Calculations on triclinic RuGa₂₀Sc₁₁O₄₈ (space group P1) with r2SCAN meta-GGA yield a density of 5.36 g/cm^3 and a cohesive energy of 5.64 eV/atom.
Calculations on cubic Pt₇Er (space group Fm3̄m) with r2SCAN meta-GGA yield a density of 19.81 g/cm^3, an energy relative to competing phases of 21 meV per atom and a DOS at EF of 1.09 per eV per atom.
Calculations on cubic Ni₃O₄ (space group Fd3̄m) with r2SCAN meta-GGA yield a density of 5.98 g/cm^3, an energy relative to competing phases of -19 meV per atom, a cohesive energy of 4.74 eV/atom and a DOS at EF of 0.45 per eV per atom.
In experiments on MnAlGe (P4/nmm), the density is 5.65 g/cm³ (tetragonal). With r2SCAN meta-GGA, we obtain for Cu2Sb-type manganese aluminum germanide a density of 5.76 g/cm^3, an energy relative to competing phases of 20 meV per atom, a cohesive energy of 3.76 eV/atom and a DOS at EF of 0.31 per eV per atom.
Calculations on monoclinic rubidium tetraperoxomolybdate(VI) (space group P2₁/c) with r2SCAN+rVV10 yield a density of 3.86 g/cm^3, an energy relative to competing phases of 262 meV per atom and a cohesive energy of 3.99 eV/atom.
Calculations on AgNb3O8 (space group P21/c) with r2SCAN meta-GGA yield a density of 5.67 g/cm^3, an energy relative to competing phases of -1 meV per atom and a cohesive energy of 6.30 eV/atom.
With r2SCAN meta-GGA, we obtain for cubic Pd₃Ca (space group Pm3̄m) a density of 8.74 g/cm^3, an energy relative to competing phases of 49 meV per atom, a cohesive energy of 4.12 eV/atom and a DOS at EF of 0.72 per eV per atom.
With r2SCAN+U, we obtain for rhombohedral Cr₃FeMn₂O₈ (space group R3̄m) a density of 4.91 g/cm^3 and an energy relative to competing phases of 3 meV per atom.
Experiment gives Ag2SrSiS4 (I-42m) a density of 4.379 g/cm³ (tetragonal, X-ray density). With r2SCAN meta-GGA, we obtain for tetragonal Ag₂SrSiS₄ (space group I4̄2m) a density of 4.35 g/cm^3, an energy relative to competing phases of -13 meV per atom and a cohesive energy of 4.02 eV/atom.
With r2SCAN+rVV10, we obtain for hexagonal Hf₄AlN₃ (space group P6₃/mmc) a density of 12.02 g/cm^3, an energy relative to competing phases of 22 meV per atom, a cohesive energy of 7.22 eV/atom and a DOS at EF of 0.23 per eV per atom.
Measurements on SnK3Te3 (monoclinic) find a density of 3.66 g/cm³ (X-ray density). With r2SCAN+rVV10, we obtain for monoclinic SnK₃Te₃ (space group P2₁/c) a density of 3.71 g/cm^3, an energy relative to competing phases of -57 meV per atom and a cohesive energy of 2.95 eV/atom.
Experiment gives SrCrO4 (P21/c) a density of 3.9 g/cm³. With r2SCAN meta-GGA, we obtain for monazite-type strontium chromate a density of 3.94 g/cm^3, an energy relative to competing phases of -164 meV per atom and a cohesive energy of 5.33 eV/atom.
With r2SCAN meta-GGA, we obtain for Be8MnAl7Si8N24 (space group P1) a density of 3.34 g/cm^3, an energy relative to competing phases of 59 meV per atom and a cohesive energy of 5.77 eV/atom.
With r2SCAN meta-GGA, we obtain for MnCoB (space group Fmmm) a density of 7.58 g/cm^3, an energy relative to competing phases of 152 meV per atom, a cohesive energy of 4.94 eV/atom and a DOS at EF of 0.35 per eV per atom.
With r2SCAN+rVV10, we obtain for hexagonal AlK₃Cs₆Sb₄ (space group P6₃/mmc) a density of 3.99 g/cm^3, an energy relative to competing phases of -18 meV per atom and a cohesive energy of 2.23 eV/atom.
With r2SCAN meta-GGA, we obtain for hexagonal PtYAs (space group P6₃/mmc) a density of 9.84 g/cm^3, an energy relative to competing phases of -31 meV per atom, a cohesive energy of 5.60 eV/atom and a DOS at EF of 0.23 per eV per atom.
Calculations on monoclinic Lu₁₂Y₁₁AgO₄₈ (space group Cm) with r2SCAN meta-GGA yield a density of 7.30 g/cm^3, an energy relative to competing phases of 41 meV per atom and a cohesive energy of 6.34 eV/atom.
Calculations on ScMn2Pt9 (space group P4/mmm) with r2SCAN meta-GGA yield a density of 17.37 g/cm^3, an energy relative to competing phases of 5 meV per atom, a cohesive energy of 5.84 eV/atom and a DOS at EF of 0.76 per eV per atom.
Calculations on Sr3Ga2O6 (space group R3) with r2SCAN meta-GGA yield a density of 4.62 g/cm^3, an energy relative to competing phases of 33 meV per atom and a cohesive energy of 5.19 eV/atom.
With r2SCAN meta-GGA, we obtain for L10 PtNi a density of 15.94 g/cm^3, an energy relative to competing phases of -21 meV per atom and a DOS at EF of 1.00 per eV per atom.
With r2SCAN meta-GGA, we obtain for Na15Pt8InH16F64 (space group C2) a density of 4.45 g/cm^3, an energy relative to competing phases of 38 meV per atom and a cohesive energy of 3.60 eV/atom.
With r2SCAN meta-GGA, we obtain for cubic W₃₁Ba (space group Fm3̄m) a density of 18.73 g/cm^3, an energy relative to competing phases of 238 meV per atom, a cohesive energy of 7.54 eV/atom and a DOS at EF of 0.39 per eV per atom.
With r2SCAN meta-GGA, we obtain for cubic Sn₃Np (space group Pm3̄m) a density of 9.60 g/cm^3, an energy relative to competing phases of 3 meV per atom, a cohesive energy of 3.88 eV/atom and a DOS at EF of 0.60 per eV per atom.
Calculations on orthorhombic CuMgAs (space group Pnma) with DFT (PBEsol) yield a density of 5.60 g/cm^3, an energy relative to competing phases of -33 meV per atom and a DOS at EF of 0.02 per eV per atom.